When the reaction C6H6O3P* + H* → PhPO3H2 at a full inhibitor layer of phenylphosphonic acid (bound by PhPO3H2 + OH* → PC6H5O3* + H* + H2O; 3.3 per nm²) on amorphous HfO2 film surface with an areal OH density of 6.7/nm² (simulation cell cross-section 1.19 nm²) is calculated with transition-state theory on ωB97M-V//r2SCAN+rVV10 (remark: r2SCAN+rVV10 missed its lab check on layers' densities and losses; no saddle was found; one patch of a glass that a learned potential made; the loss may only thin the layer; with estimated vibrations), the log10 of the net rate per site in s⁻¹ at 150 °C, for this reaction in the absence of competing ones is -35.0, the log10 of the net rate per site in s⁻¹ at 250 °C, for this reaction in the absence of competing ones is -24.8, the log10 of the net rate per site in s⁻¹ at 350 °C, for this reaction in the absence of competing ones is -18.0 and the log10 of the net rate per site in s⁻¹ at 450 °C, for this reaction in the absence of competing ones is -13.0.